First-principles data

compound  case  functional  remark  Bader charge on the reacting Cu atom in the transition state [e]  Bader charge on the reacting Hf atom in the transition state [e]  Bader charge on the reacting N atom in the transition state [e]
clean Cu(111)  reaction HfCp(NMe2)3 → Hf(C5H5)(NMe2)2* + NMe2* (HfCp(NMe2)3 = (cyclopentadienyl)tris(dimethylamido)hafnium) at a full inhibitor layer of hexafluoroacetylacetone (enol) (bound by Hhfac → C5HO2F6* + ½ H2; 2.7 per nm²), less one molecule per cell,, 1.48 nm² surface unit cell  r2SCAN+rVV10  an unconfirmed saddle; the inhibitors move aside, over an unknown barrier  0.22  2.27  -1.12